Simulation summary

At the DFT (PBEsol) level, FeCo3Ni3 (#176) shows an electronic density of states near the Fermi level (within about 0.4 eV) of 0.806 states/eV per atom, a spin polarization P close to the Fermi level of -48.63 % and a highest spin magnetic moment among all atomic sites of 2.605 μ_B. At the hybrid DFT (HSE06) level, NiCN2 (P63/mmc) (on the lattice of PbCN2) shows a magnetization M of 0.50 μ_B/atom. According to DFT (PBEsol), SrAg4Sb4 (#87) (remark: without LO-TO splitting) has a top zone-centre optical mode of 193 cm-1. At the DFT (r2SCAN) level, Ta2Cr3C2N3 (P3m1) (-0.75% biaxial strain in the (0001) plane) shows a lattice parameter a of 2.803 Å, a lattice constant c of 13.62 Å, a calculated density of 10.46 g cm⁻³, an average nearest-neighbour interatomic distance of 2.074 Å, a minimum first-shell coordination distance d_min of Ta of 2.203 Å and a first-shell Ta bond distance (max.) of 2.241 Å. At the BEEF-vdW level, TiAgZn6 (#123) shows an electronic density of states near the Fermi level (within about 0.2 eV) of 0.402 states/eV per atom. According to HSE03, FeWP2 (#194) has a calculated band-gap energy of 0.00 eV. According to PET-OMAD-S (machine-learned potential), La2Sn2O7 (Fd-3m) (+3% uniaxial strain along [110]) has an E_strained − E_unstrained of 6.338 meV/atom and a uniaxial tensile stress (negative in compression) of 4.750 GPa. According to DFT (r2SCAN), Sr3RuFe2O9 (#164) (+1% (11-20) biaxial strain) has an electronic density of states near the Fermi level (within about 0.4 eV) of 0.183 states/eV per atom, a spin polarization P close to the Fermi level of 15.78 %, a highest spin magnetic moment among all atomic sites of 3.655 μ_B, an E_strained − E_unstrained of 1.789 meV/atom and a mean in-plane stress σ_∥ (positive = tensile) of 2.839 GPa. According to MACE-MPA-0 (machine-learned potential), MnTiVO4 (#8) (-0.8% (010) biaxial strain) has a mean atomic volume of 11.2 Å^3/atom. According to PBEsol+DMFT, CrPd5P (P4/mmm) has a largest paramagnetic-state d-shell local moment at long times of 4.214 μ_B and a maximum equal-time d-shell moment of 4.323 μ_B. According to DFT (PBEsol), La4Bi3Te (P2/c) has a compression modulus of 55 GPa. At the DFT (r2SCAN) level, LuNi2Si3 (#139) shows a calculated band-gap energy of 0.00 eV.